Relaxed structures from a DFT study of these cases:
- Hf in place of one Mo atom in the top plane of the Mo(100) surface
- Hf in place of one Mo atom 1.4 Å below the Mo(100) surface
- Hf in place of one Mo atom 3.0 Å below the Mo(100) surface
- Hf in place of one Mo atom 4.6 Å below the Mo(100) surface

They can include metastable forms, forms that only their symmetry keeps from distorting, and reference structures, such as a clean host or a free molecule. Many lattices were held, and may come from another functional. Learned potentials proposed many of the starting structures, and made any amorphous part.

A slab (1 Hf and 55 Mo atoms), relaxed in rev-vdW-DF2 with the first 16 atoms held:
56
Lattice="8.9059 0 0 0 8.9059 0 0 0 22.9" pbc="T T F"
Mo 2.227 0 5.5
Mo 6.679 0 5.5
Mo 0 2.227 5.5
Mo 4.453 2.227 5.5
Mo 2.227 4.453 5.5
Mo 6.679 4.453 5.5
Mo 0 6.679 5.5
Mo 4.453 6.679 5.5
Mo 0 0 7.074
Mo 4.453 0 7.074
Mo 2.227 2.227 7.074
Mo 6.679 2.227 7.074
Mo 0 4.453 7.074
Mo 4.453 4.453 7.074
Mo 2.227 6.679 7.074
Mo 6.679 6.679 7.074
Mo 6.682 0 8.627
Mo 4.452 2.226 8.631
Mo 8.903 2.226 8.623
Mo 2.228 4.454 8.623
Mo 6.682 4.453 8.627
Mo -0.001 6.679 8.639
Mo 4.454 6.679 8.635
Mo 2.228 8.905 8.623
Mo 0.001 -0.001 10.211
Mo 2.226 2.227 10.215
Mo 6.675 2.227 10.218
Mo 0.002 4.454 10.211
Mo 4.452 4.457 10.203
Mo 2.231 6.68 10.202
Mo 6.678 6.679 10.193
Mo 4.452 8.902 10.203
Mo 2.232 0.003 11.766
Mo 6.683 0.006 11.774
Mo 0.003 2.226 11.772
Mo 4.44 2.227 11.775
Mo 2.232 4.45 11.766
Mo 6.683 4.446 11.775
Mo 0.005 6.679 11.8
Mo 4.446 6.679 11.811
Mo 6.663 6.68 13.316
Mo 0.028 0.015 13.371
Mo 4.457 0.016 13.363
Mo 2.208 2.227 13.395
Mo 6.654 2.226 13.391
Mo 0.028 4.438 13.371
Mo 4.457 4.437 13.363
Mo 2.215 6.679 13.369
Mo 4.309 2.223 14.781
Mo 8.701 2.225 14.802
Mo 2.36 4.501 14.769
Mo 6.907 4.52 14.81
Mo 8.648 6.679 14.838
Mo 6.907 8.839 14.81
Mo 2.364 8.855 14.769
Hf 4.453 6.678 15.106

A slab (1 Hf and 55 Mo atoms), relaxed in rev-vdW-DF2 with the first 16 atoms held:
56
Lattice="8.9059 0 0 0 8.9059 0 0 0 22.9" pbc="T T F"
Mo 2.227 0 5.5
Mo 6.679 0 5.5
Mo 0 2.227 5.5
Mo 4.453 2.227 5.5
Mo 2.227 4.453 5.5
Mo 6.679 4.453 5.5
Mo 0 6.679 5.5
Mo 4.453 6.679 5.5
Mo 0 0 7.074
Mo 4.453 0 7.074
Mo 2.227 2.227 7.074
Mo 6.679 2.227 7.074
Mo 0 4.453 7.074
Mo 4.453 4.453 7.074
Mo 2.227 6.679 7.074
Mo 6.679 6.679 7.074
Mo 2.229 0.004 8.613
Mo 6.681 0.001 8.626
Mo 0.003 2.226 8.623
Mo 4.449 2.224 8.613
Mo 2.227 4.45 8.622
Mo 6.68 4.452 8.631
Mo 0.001 6.679 8.631
Mo 4.452 6.677 8.625
Mo 8.904 0.002 10.214
Mo 2.225 2.228 10.23
Mo 6.678 2.227 10.215
Mo 4.451 4.454 10.214
Mo 8.905 4.454 10.206
Mo 2.226 6.681 10.215
Mo 6.679 6.679 10.204
Mo 4.456 8.903 10.215
Mo 4.459 2.215 11.741
Mo 2.238 8.9 11.741
Mo 8.889 2.226 11.771
Mo 2.227 4.469 11.77
Mo 6.682 4.467 11.788
Mo 4.463 6.675 11.773
Mo 8.891 6.678 11.788
Mo 6.684 8.896 11.774
Mo 6.647 2.216 13.337
Mo 2.238 6.712 13.337
Mo 4.445 0.007 13.415
Mo 0.011 4.446 13.366
Mo 4.459 4.404 13.382
Mo 6.645 6.711 13.371
Mo 0.05 8.899 13.382
Hf 2.219 2.234 13.491
Mo 6.942 0.026 14.833
Mo 4.612 2.124 14.815
Mo 6.846 4.635 14.85
Mo 4.43 6.418 14.831
Mo 8.711 6.525 14.85
Mo 2.329 8.746 14.815
Mo 8.567 2.218 14.875
Mo 2.233 4.789 14.873

A slab (1 Hf and 55 Mo atoms), relaxed in rev-vdW-DF2 with the first 16 atoms held:
56
Lattice="8.9059 0 0 0 8.9059 0 0 0 22.9" pbc="T T F"
Mo 2.227 0 5.5
Mo 6.679 0 5.5
Mo 0 2.227 5.5
Mo 4.453 2.227 5.5
Mo 2.227 4.453 5.5
Mo 6.679 4.453 5.5
Mo 0 6.679 5.5
Mo 4.453 6.679 5.5
Mo 0 0 7.074
Mo 4.453 0 7.074
Mo 2.227 2.227 7.074
Mo 6.679 2.227 7.074
Mo 0 4.453 7.074
Mo 4.453 4.453 7.074
Mo 2.227 6.679 7.074
Mo 6.679 6.679 7.074
Mo 2.227 0 8.628
Mo 6.682 0 8.643
Mo 0.001 2.223 8.629
Mo 4.447 2.223 8.628
Mo 2.228 4.453 8.642
Mo 6.681 4.453 8.634
Mo 0.001 6.683 8.629
Mo 4.447 6.683 8.629
Mo 0.011 0 10.217
Mo 4.441 0 10.219
Mo 2.226 2.215 10.218
Mo 6.678 2.186 10.193
Mo 0.042 4.453 10.19
Mo 4.412 4.453 10.19
Mo 2.226 6.69 10.218
Mo 6.678 6.72 10.193
Mo 2.226 0 11.785
Mo 6.685 0 11.795
Mo 4.444 2.221 11.791
Mo 8.903 2.222 11.789
Mo 2.233 4.453 11.794
Hf 6.687 4.453 11.804
Mo 4.444 6.685 11.791
Mo 8.903 6.684 11.789
Mo 0.02 0 13.396
Mo 4.464 0 13.386
Mo 2.206 2.218 13.387
Mo 6.667 2.194 13.425
Mo 0.054 4.453 13.421
Mo 4.438 4.453 13.416
Mo 2.206 6.688 13.387
Mo 6.667 6.712 13.425
Mo 2.428 0 14.825
Mo 6.858 -0.001 14.835
Mo 4.235 2.217 14.832
Mo 8.739 2.217 14.829
Mo 2.41 4.453 14.836
Mo 6.892 4.452 14.84
Mo 4.235 6.69 14.832
Mo 8.739 6.69 14.829

A slab (1 Hf and 55 Mo atoms), relaxed in rev-vdW-DF2 with the first 16 atoms held:
56
Lattice="8.9059 0 0 0 8.9059 0 0 0 22.9" pbc="T T F"
Mo 2.227 0 5.5
Mo 6.679 0 5.5
Mo 0 2.227 5.5
Mo 4.453 2.227 5.5
Mo 2.227 4.453 5.5
Mo 6.679 4.453 5.5
Mo 0 6.679 5.5
Mo 4.453 6.679 5.5
Mo 0 0 7.074
Mo 4.453 0 7.074
Mo 2.227 2.227 7.074
Mo 6.679 2.227 7.074
Mo 0 4.453 7.074
Mo 4.453 4.453 7.074
Mo 2.227 6.679 7.074
Mo 6.679 6.679 7.074
Mo 2.262 0 8.618
Mo 6.648 0 8.615
Mo 4.451 2.235 8.632
Mo 8.904 2.261 8.615
Mo 2.236 4.453 8.633
Mo 6.673 4.453 8.632
Mo 8.904 6.645 8.615
Mo 4.451 6.671 8.632
Hf 0 0 10.231
Mo 4.454 0 10.222
Mo 2.233 2.234 10.223
Mo 6.67 2.234 10.224
Mo -0.001 4.453 10.223
Mo 4.454 4.453 10.222
Mo 2.232 6.672 10.223
Mo 6.67 6.672 10.224
Mo 2.274 0 11.813
Mo 6.647 0 11.818
Mo 4.446 2.238 11.791
Mo 8.901 2.268 11.817
Mo 2.241 4.453 11.791
Mo 6.673 4.453 11.793
Mo 8.901 6.638 11.817
Mo 4.446 6.668 11.791
Mo 0.025 0 13.399
Mo 4.469 0 13.383
Mo 2.205 2.229 13.397
Mo 6.648 2.23 13.395
Mo 0.023 4.453 13.389
Mo 4.472 4.453 13.392
Mo 2.205 6.677 13.397
Mo 6.649 6.676 13.395
Mo 2.447 0 14.846
Mo 6.924 0.001 14.848
Mo 4.24 2.221 14.829
Mo 8.667 2.221 14.849
Mo 2.434 4.453 14.826
Mo 6.897 4.453 14.835
Mo 4.24 6.683 14.829
Mo 8.667 6.685 14.849
